{"compound": "Ba₂Zn₃S₅", "space_group": "Cmmm, #65", "method": "DFT-HSE06", "remark": "doubtful", "calculated VBM–CBM gap [eV]": 0.48}
{"compound": "Mg₃ZnSi₂O₈", "space_group": "P3̄m1, #164", "method": "r2SCAN+rVV10", "calculated VBM–CBM gap [eV]": 4.86}